DFT results

HSE06+D3(BJ) predicts that an ultrathin sheet of 3R-tungsten disulfide (1L) has a calculated direct gap E_g,dir of 2.327 eV. In experiments on bulk WS2 (3R, R3m), the smallest direct gap is 2.06 eV (77 K, A exciton transition energy, exciton binding not added).
HSE06 predicts that Sr(Zr) in CdI2-type zirconium ditelluride (on 1 of 9 sublattice sites) (remark: doubtful) has a N(E) within ~0.4 eV of E_F of 0.226 states/eV per atom.
MACE-MPA-0 (machine-learned potential) predicts that the (11-20) surface of Hf2PbC (P63/mmc) (8.3 Å film) has a surface formation energy of 1.8 J m⁻².
r²SCAN+D3(BJ)-ATM predicts that the BaAgBi (1 0 0) surface (P4/nmm, #129) (film thickness 12.4 Å) has an electron affinity of 3.1 eV.
PBEsol gives a slab model of the (110) surface of Fr2Se (thickness t ≈ 15 Å) a length of lattice vector a of 5.962 Å, a b-axis length of 8.431 Å, an avg. NN distance r_NN of 3.594 Å and a thickness d from the bottommost to the topmost atom of 12.03 Å.
PBEsol predicts that the CuZn2Al (1 0 0) surface (I4/mmm, #139) (film thickness 5.6 Å) has a work function Φ of 4.5 eV.
PBEsol predicts that Se(Te) (next to 4 Ba and 2 La) in BaLaTe2 (P4/mmm, #123) (on 1 of 16 sublattice sites) has a N(E) within ~0.4 eV of E_F of 0.543 states/eV per atom.
PBEsol predicts that Bi(Sb) in BaSrAgSb (F-43m, #216) (on 1 of 8 sublattice sites) has a substitution energy E_sub of 0.2 eV.